First-principles data

formula	symmetry	system	functional	remark	result
TS geometry for migration of atomic carbon into Pd(111)	-	1.7 carbon atoms nm⁻², on the path linking the energetically preferred surface and subsurface (to 2.15 Å depth) positions	rev-vdW-DF2	-	maximum host-atom displacement 0.26 Å; elastic energy of the host crystal 0.58 eV
water-induced Si–F bond rupture facilitated by HF in Si(OSiH3)2(OH)–F (a cluster mimicking fluorinated SiO2) under aqueous conditions	-	1 M etchant, 3 more waters treated explicitly, associative channel	ωB97M-V/SMD//B3LYP-D4	this method missed its lab check	relative electronic energy of the pre-reactive complex (separated reactants set to zero) -34.6 kJ/mol; electronic energy of transition state 1 (silicon–oxygen bond formation) referenced to the infinitely separated reactants -20.4 kJ/mol; electronic energy of adduct IM1 with respect to the separated reactants -33.8 kJ/mol; second-step (H transfer) transition-state electronic energy relative to the reactants at infinite separation -9.8 kJ/mol; electronic energy ΔE of intermediate 2 (adduct) referenced to the free reactants -15.8 kJ/mol; E_elec of the Si–F cleavage/H-transfer transition state TS3 relative to the sum of the isolated reactant energies 0.2 kJ/mol
zinc-blende AlP	F-43m	Ge on Al's site	DFT-HSE06	a lower state may be missing; a further charge may be stable; this method missed its lab check	highest stable charge state 1 e; lowest stable charge state 0.00 e
amorphous mixed oxide of indium, gallium and zinc in the atomic proportions 1:3:2	-	O atom (bonded to 4 Zn at 1.93 to 2.00 Å), no defects, quench #7	r²SCAN with semicore states	such values missed their lab check; a learned potential made the glass	¹⁷O quadrupole coupling constant (C_Q) -1.81 MHz
the gas-phase dissociation WCl5(OMe2) → WCl4(OMe2) + Cl	-	-	ωB97M-V//ωB97X-D3(BJ)	not checked against measurements	BDE at 0 K 2.61 eV
bare Ru(0001)	-	reaction [C5H14NSi]* + Ta(NMe2)5 → NMe2* + [C5H14NSi]Ta(NMe2)4* (Ta(NMe2)5 = pentakis(dimethylamido)tantalum) at a full inhibitor layer of (dimethylamino)trimethylsilane (bound by SiMe3(NMe2) → SiC5H14N* + ½ H2; 1.9 per nm²), less one molecule per cell,, 1.57 nm² cell, gas at 10 Pa	transition-state theory on optB88-vdW//r²SCAN+rVV10	not checked against measurements; from a constrained structure, not a true saddle; the final products' energy is unknown; with estimated vibrations	log10 of the net rate per site in s⁻¹ at 150 °C, ignoring competing reactions -31.4; log10 of the net rate per site in s⁻¹ at 250 °C, ignoring competing reactions -25.3; log10 of the net rate per site in s⁻¹ at 350 °C, ignoring competing reactions -22.3
theta-Al2O3	-	Si-on-Al substitution (SiAl), energetically preferred configuration in each charge state	DFT-HSE06	not checked against measurements	(−/+) CTL above the VBM 6.20 eV; ∂(ε(+1/-1) − E_VBM)/∂P 18 meV/GPa; pressure coefficient of the (+1/-1) transition level relative to the conduction band, as depth below the CBM 28 meV/GPa
CHNH2* → CHNH* + H* on Mo(321)	-	-	rev-vdW-DF2	not checked against measurements	reaction energy for separately adsorbed reactants and products -1.09 eV